Q: What does HSE12s give for BaZnGa (Pnma)?
A: The mean density of states in a window of roughly ±0.4 eV centred on E_F is 0.610 states/eV per atom.

Task: estimate the PBEsol result for MgCo4Ge6 (I-42m).
Answer: mean density of states in a window of roughly ±0.4 eV centred on E_F 0.350 states/eV per atom

Q: What does HISS give for Pt3Ag5 (R-3m)?
A: The mean density of states in a window of roughly ±0.4 eV centred on E_F is 0.275 states/eV per atom.

Q: What does SCAN+rVV10 give for a neutral Zr vacancy (14-fold site) in Zr4O (Pm-3m) (40-atom cell)?
A: The mean density of states in a window of roughly ±0.4 eV centred on E_F is 0.810 states/eV per atom.

Task: estimate the HSE03 result for a neutral Cu vacancy in HfPd5Cu2 (C2/m) (32-atom cell).
Answer: mean density of states in a window of roughly ±0.4 eV centred on E_F 0.160 states/eV per atom

Q: What does r2SCAN give for Cd incorporated on the Ga sublattice (Cd(Ga)) (12-fold site) in YCu4Ga6 (P-6m2) (on 1 of 18 sublattice sites)?
A: The mean density of states in a window of roughly ±0.4 eV centred on E_F is 0.291 states/eV per atom.

Task: estimate the r2SCAN result for Te incorporated on the S sublattice (Te(S)) (site 3 of 4) in In5S7 (C2/m) (on 1 of 21 sublattice sites).
Answer: mean density of states in a window of roughly ±0.4 eV centred on E_F 0.153 states/eV per atom

Q: What does r2SCAN give for Hf incorporated on the Sc sublattice (Hf(Sc)) in MgLaSc2Pd4 (R-3m) (on 1 of 8 sublattice sites)?
A: The mean density of states in a window of roughly ±0.4 eV centred on E_F is 0.615 states/eV per atom.

Q: What does PBEsol give for Hf substituting for Zr (9-fold site) in Zr2Ni2Si3 (P21/m) (1 in 8)?
A: The mean density of states in a window of roughly ±0.4 eV centred on E_F is 0.459 states/eV per atom.

Task: estimate the PBEsol result for Al incorporated on the Pd sublattice (Al(Pd)) in PdSe2 (Pa-3) (on 1 of 8 sublattice sites).
Answer: mean density of states in a window of roughly ±0.4 eV centred on E_F 0.583 states/eV per atom

Q: What does LAK give for CoIrSi4 (P4/mmm)?
A: The mean density of states in a window of roughly ±0.4 eV centred on E_F is 0.275 states/eV per atom.

Q: What does r2SCAN give for LiBC (P-6m2)?
A: The mean density of states in a window of roughly ±0.4 eV centred on E_F is 0.041 states/eV per atom, the G_Hill is 125.5 GPa, the Hill-averaged Young's modulus is 297.8 GPa, the stiffness matrix element C11 is 666.6 GPa, the stiffness matrix element C12 is 92.05 GPa and the stiffness matrix element C13 is -14.45 GPa.

Task: estimate the r2SCAN+SOC result for Sr2Ga6Al7Si (P1) (far configuration).
Answer: mean density of states in a window of roughly ±0.4 eV centred on E_F 0.254 states/eV per atom

Q: What does LDA give for Mo incorporated on the Cu sublattice (Mo(Cu)) in orthorhombic Cu2GeSe3 (25% Mo doping)?
A: The mean density of states in a window of roughly ±0.4 eV centred on E_F is 0.349 states/eV per atom.

Task: estimate the PBEsol result for Bi incorporated on the Ti sublattice (Bi(Ti)) (10-fold site) in Ti3Cu4 (I4/mmm) (on 1 of 15 sublattice sites).
Answer: mean density of states in a window of roughly ±0.4 eV centred on E_F 0.487 states/eV per atom, net magnetic moment of the simulation cell (spin only) 0.000 μB and maximum local spin moment 0.000 μB

Task: estimate the HSE06 result for a neutral Se vacancy defect (Vac(Se)) (site 2 of 2) in Sc4BiAsSe2 (P2/m) (cell size N_atoms = 32).
Answer: mean density of states in a window of roughly ±0.4 eV centred on E_F 0.387 states/eV per atom

Task: estimate the r2SCAN+SOC result for Cd incorporated on the Mg sublattice (Cd(Mg)) in Mg3Ir2CuIn3 (P-62m) (on 1 of 9 sublattice sites).
Answer: mean density of states in a window of roughly ±0.4 eV centred on E_F 0.401 states/eV per atom

Q: What does optB88-vdW give for PdNiGe (P4/nmm)?
A: The mean density of states in a window of roughly ±0.4 eV centred on E_F is 0.233 states/eV per atom.

Task: estimate the r2SCAN+rVV10 result for vanadium incorporated on the Co sublattice in Mn2CoGa (F-43m) (on 1 of 8 sublattice sites) (remark: doubtful: the average over energy may be far from the value at the Fermi level itself, and can even change the other way).
Answer: mean density of states in a window of roughly ±0.4 eV centred on E_F 0.403 states/eV per atom and spin polarisation near the Fermi level 9.15 %

Task: estimate the HSE06 result for a neutral Sn-on-Cd antisite in CdSnBi2 (I-42d) (32-atom cell).
Answer: mean density of states in a window of roughly ±0.4 eV centred on E_F 0.184 states/eV per atom

Task: estimate the SOGGA result for Sc5RuAu4 (P4/mmm).
Answer: mean density of states in a window of roughly ±0.4 eV centred on E_F 0.723 states/eV per atom

Q: What does HSE03 give for neutral Ti on the Ir site (Ti(Ir)) in Ti2CrIr (P4/mmm) (cell size N_atoms = 32) (remark: doubtful: the average over energy may be far from the value at the Fermi level itself, and can even change the other way)?
A: The mean density of states in a window of roughly ±0.4 eV centred on E_F is 0.735 states/eV per atom.

Task: estimate the HSE06 result for TiVInC (P63mc).
Answer: mean density of states in a window of roughly ±0.4 eV centred on E_F 0.398 states/eV per atom

Q: What does rMS-RPBEl give for Ir3Co (P-6m2)?
A: The mean density of states in a window of roughly ±0.4 eV centred on E_F is 1.074 states/eV per atom, the spin polarisation near the Fermi level is 0.78 % and the maximum local spin moment is 1.931 μB.